Calculated properties

| crystal | space group | case | theory | remark | result |
|---|---|---|---|---|---|
| InGaZnO4 in the amorphous state | - | In atom (with a share of the trapped electrons; neighbours O at 2.06, 2.33, 2.33 and 2.45 Å; nearest metal Zn at 2.68 Å; 4.58 Å from the defect) at interstitial H (charge -1; as a hydroxyl; nearest metals Zn at 2.1 Å, Ga at 2.4 Å, In at 2.5 Å, Zn at 2.6 Å and Zn at 2.7 Å) | HSE06 on r2SCAN geometries | such values missed their lab check, which had only other elements; a learned potential made the glass; metals trap two of the electrons, and in HSE06 such forms are almost never as stable as charge +1; includes a lasting rearrangement of the glass | ¹¹⁵In C_Q -384 MHz; ηQ 0.41 |
| CH3F adsorbed on Al-terminated Al3Ti(110) | - | - | optB88-vdW//rev-vdW-DF2 | the same calculation in rev-vdW-DF2 missed its lab check | surface binding energy of the adsorbate, Eb (negative if bound) -0.28 eV; formation energy relative to CH4(g), HF(g) and H2(g) 0.80 eV |
| NiAl | Pm-3m | free-standing 0.61 nm thick (110) film, 3 atomic layers, with 8.6 O atoms/nm² adsorbed in an ordered layer on the top face, 300 K, current along [1-10] | RPBE on rescaled r2SCAN geometries | not checked against measurements | ballistic conductance per unit width for a Fermi level shift of -0.2 eV 2.51 G₀/nm; ballistic conductance per unit width for a Fermi level shift of -0.1 eV 2.73 G₀/nm; ballistic conductance per unit width for a Fermi level shift of +0.1 eV 3.15 G₀/nm; ballistic conductance per unit width for a Fermi level shift of +0.2 eV 2.69 G₀/nm |
| self-localized holes in the peroxide configuration (q = +2) in an amorphous In-Ga-O network with 2 In to every 1 Ga | - | on atoms within a few Å of an O site at the top of the valence band, originally bonded to Ga at 1.86 Å, Ga at 1.87 Å, In at 2.15 Å, Fermi level at the conduction band minimum, against the perfect film | HSE06 | a learned potential made the glass; not checked against measurements, and a related check on crystals missed; one site in one model | E_form, charge state +2 2.62 eV |
| otherwise clean (2×1)-Si(001) with a lone C atom right below the active site | - | reaction GeH3* → GeH2* + H* (decomposition of an adsorbed fragment; the group's H moves to a surface Si atom that is three or more bonds from its site, and its Ge atom bonds to a surface Si atom that is two bonds from its site) at the two atoms of one dimer (Si-GeH3 and Si-H), 2.36 nm² cell | rev-vdW-DF2//r2SCAN+rVV10 | r2SCAN+rVV10 missed its lab check on barriers; other bonds change too | activation energy barrier (Ea) 0.69 eV; barrier for the reverse reaction 2.13 eV |
| polar orthorhombic (Pca21) Hf0.5Zr0.5O2 | - | (001) film at -1% biaxial strain, one quasi-random Hf16Zr16O64 cell | HSE06 on r2SCAN+rVV10 geometries | not checked against measurements | theoretical VBM–CBM gap 5.74 eV |
| the gas-phase dissociation Zn(NHMe) → Zn + NHMe | - | - | ωB97M-V//ωB97X-D3(BJ) | not checked against measurements | bond dissociation energy at 0 K 0.61 eV |
| Ru | P63/mmc | jump of one solute Pd atom into a neighboring Ru vacancy, 2.64 Å jump with fractional vector 0.33, 0.67, 0.5 | PBEsol + a wind-force scattering model | the same calculation in r2SCAN missed its lab check; the calculated sign isn't robust; its sign is often wrong in transition metals | wind effective charge–resistivity product K for current along the hop direction (negative if the atom is pushed with the electrons) 9 μΩ cm |
| a-InGaZnO (In:Ga:Zn = 1:3:6) | - | Ga atom (with a share of the trapped electrons; neighbours O at 1.97, 1.97 and 1.98 Å; H at 1.88 Å; nearest metal Zn at 2.37 Å; 1.82 Å from the defect) at an O vacancy holding one H (charge -1; as H on metal; the missing O was bonded to 2 Ga and 1 Zn; nearest metals Ga at 1.8 Å, Zn at 2.0 Å, Ga at 2.4 Å, Zn at 2.5 Å and Zn at 3.1 Å) | HSE06 on r2SCAN geometries | such values missed their lab check; a learned potential made the glass; it may ionize in a larger cell; metals trap two of the electrons, and in HSE06 such forms are almost never as stable as charge +1 | C_Q (e²qQ/h) of ⁷¹Ga -20.5 MHz; ηQ 0.14 |
| Al3Sc (scandium trialuminide) | Pm-3m | zinc diffusion via vacancies, on Al's site, paired with a vacancy of Al | r²SCAN | not checked against measurements; activation energies built on it missed their lab check | migration energy for three-dimensional diffusion 1.07 eV; E_saddle,max (solute hops) − E_min (solute–vacancy pair) 0.88 eV |
| amorphous SiO2 with 4.1 F per nm² | - | Hf atom (bonded to 4 Cl, and to F of the surface) of intact adsorbed HfCl4, coverage 0.69 per nm² | PBEsol ΔSCF on r2SCAN+rVV10 geometries | its lab check passed, but had no case like this; one small patch, and a learned potential made the glass; the surface is metastable, as it has a lower form; its calibration, in a metal, may not carry over; less sure for a transition metal in a compound | Hf 4f7/2 binding energy (referenced to the vacuum level of the adsorbate-free surface, calibrated to one measured line) 23.21 eV |
| pristine tantalum (110) substrate | - | surface Ta atom (bonded to 10 Ta, and to Cl of the adsorbate; level with the adsorbate-free surface's top heavy atom; one of 6 alike) beside reacted AlCl3 (split into Al (on Ta) and 3 × Cl (on Ta)), coverage 0.81 per nm² | PBEsol ΔSCF on r2SCAN+rVV10 geometries | its lab check passed, but had no case like this; other products may be lower | Ta 4f7/2 binding energy (referenced to the Fermi level, calibrated to one measured line) 22.00 eV; ΔBE(Ta 4f7/2) vs. the substrate peak 0.43 eV |
| SiBr2Cl surface species on a NbSi2(10-12) slab with silicon termination | - | - | rev-vdW-DF2 | some starts fell apart, so it may be short-lived | net Bader charge of the adsorbate -0.52 e; change in work function due to adsorption of one adsorbate per 1.53 nm² 0.23 eV; harmonic ν_max of the adsorbate 476 cm⁻¹ |
| amorphous HfO2 with 6.7 F per nm² | - | reaction Hf* + 4 F* + 2 SiBr4(g) → Hf vacancy + HfF2Br2(g) + 2 SiFBr3(g) at a top Hf atom (originally bonded to 5 F and 1 O), 1.19 nm² cell | RPBE//r2SCAN+rVV10 | r2SCAN+rVV10 missed its lab check on which materials etch; one patch of a glass that a learned potential made; the surface is metastable, as it has a lower form | overall ΔE per removed atom 1.05 eV |
| F⁻ formation from gaseous SOF3 by electron-induced ion-pair dissociation, leaving SOF2⁺ | - | - | PBE0-D3(BJ)//ωB97X-D3(BJ) | not checked against measurements | thermochemical reaction threshold ΔE(0 K) 9.88 eV |
| gas-phase dissociative electron attachment e⁻ + AsH2(NEtMe) → AsH(NEtMe)⁻ + H | - | - | r2SCAN-D4//ωB97X-D3(BJ) | not checked against measurements | thermochemical reaction threshold ΔE(0 K) 1.86 eV |
| gaseous Mo(NtBu)2Cl2 | - | name: bis(tert-butylimido)dichloromolybdenum | binary-encounter-Bethe (BEB) theory on Hartree-Fock orbitals with an ωB97M-V threshold | not checked against measurements; Hartree-Fock's electronic state may differ from DFT's | total EI cross section (10 eV) 0.154 Å²; total EI cross section (12 eV) 0.713 Å²; total EI cross section (15 eV) 3.20 Å²; total EI cross section (20 eV) 10.6 Å²; total EI cross section (30 eV) 21.7 Å²; total EI cross section (50 eV) 31.3 Å² |
| Mo | Im-3m | randomly placed interstitial B atoms, 3.0 per 100 lattice sites | PBEsol | - | RMS atomic displacement from lattice sites 0.12 Å; largest principal strain against the perfect crystal at equal volume (in any cell, uncertain by up to 2 points) 0.5 %; average number of Mo neighbors per interstitial atom 6 |
| the reaction H2O* + Cl* → HCl* + OH* on Si-terminated IrSi(011) (axes b < a < c) | - | - | harmonic transition-state theory on RPBE//rev-vdW-DF2 | only an estimate, as no saddle converged | log10 k_fwd (s⁻¹ per site, unit coverages) at 200 °C 8.2; log10 k_fwd (s⁻¹ per site, unit coverages) at 300 °C 9.0; log10 k_fwd (s⁻¹ per site, unit coverages) at 400 °C 9.6; log10 kb (s⁻¹ per site, unit coverages) at 300 °C 11.2 |
| SiHF2_ad → SiF2_ad + H_ad on δ-Ni2Si (100) (Ni-terminated, axes b < a < c) | - | - | rev-vdW-DF2 | not checked against measurements | ΔE_rxn (species adsorbed separately) 0.31 eV |
| isolated neutral Cl–V diatomic system | - | lowest electronic state found, relative to the separate atoms | scalar-relativistic MP2 | not checked against measurements; less sure, as one determinant describes the pair poorly | interaction energy at a separation of 0.5 Å 831.4 eV; interaction energy at a separation of 1.5 Å 5.013 eV; interaction energy at a separation of 1.6 Å 1.509 eV; interaction energy at a separation of 1.8 Å -2.115 eV; interaction energy at a separation of 2 Å -3.727 eV |
| Si(100)-(2×1)-H phase with all dimers doubly occupied as H–Si–Si–H | - | band of the N-C stretch of CH2 bonded to C and N (mixed with the N-C stretch of CH3 bonded to N; skeletal bend at Si bonded to N and three Si; one mode per cell) at the reacting site after the step Si-H* + Hf(NEtMe)4 → Si-NEtMe* + HfH(NEtMe)3, 1.2 nm² cell | PBEsol | not checked against measurements; the product may have lower forms; rough, from few k-points | IR band intensity per simulation cell (sum over both field directions parallel to the surface) 160 km/mol |
| bare Mo(110) versus β-Si3N4(0001) with 6.0 Cl and 6.0 NH per nm² | - | initial uptake of Mo(CO)6 with no inhibitor, precursor at 10 Pa | transition-state theory on optB88-vdW//r2SCAN+rVV10 (no better than guessing on published processes) | r2SCAN+rVV10 missed its lab check on sticking probabilities; first steps on ideal surfaces, not a film's selectivity; this approach missed its lab check on selectivity; uptake on Mo(110) may be too high | log10 of the uptake rate on Mo(110) over that on chlorinated Si3N4 (150 °C) 16.4; log10 of the uptake rate on Mo(110) over that on chlorinated Si3N4 (250 °C) 13.9; log10 of the uptake rate on Mo(110) over that on chlorinated Si3N4 (350 °C) 12.2 |
| oxygen interstitial close to the amorphous SiO2/amorphous InGaZnO4 interface | - | 0.4 Å into the amorphous InGaZnO4 from interface 2, bonded to 1 O + 1 Si at charge +1, bonded to 1 Si + 1 Zn at charge -2 | r²SCAN | one site in one model; the defect moves or rebonds away from this site; the same calculation in HSE06 missed its lab check | U_eff = E(q+1) + E(q−1) − 2E(q) at q = 0 0.98 eV |